When N_O in low-density a-InGaZnO4 (4.75 g/cm³) (oxygen site, original nearest neighbors: Ga 1.80 Å, Zn 1.91 Å, Zn 2.10 Å) is calculated with DFT-HSE06 (remark: a learned potential made the glass; not checked against measurements, and a related check on crystals missed; the RPA puts such levels lower in energy; one site in one model), the transition level below conduction band (+1/-1) is 0.99 eV.